Computed values

polar orthorhombic HfO2 (space group Pca2_1) with 3.12% of the cations replaced by Sr and 3.12% by Mo, zero external stress, random alloy modelled by one Hf30SrMoO64 SQS
functional: r2SCAN+rVV10
mean Born effective charge of Sr: 2.66 e
mean Born effective charge of Hf: 5.23 e
mean Born effective charge of Mo: 6.30 e
mean Born effective charge of O: -2.59 e

α-cristobalite SiO2(101) with 4.9 single silanols per nm², band of the O-H stretch of weakly hydrogen-bonded OH bonded to Si (the higher in wavenumber of 2 such; 2 modes per cell) at the reacting site before the step O-H* + BCl3 → O-BCl2* + HCl, 1.6 nm² cell
functional: rev-vdW-DF2
remark: such values missed their lab check in r2SCAN+rVV10
harmonic wavenumber (intensity-weighted mean): 3622 cm-1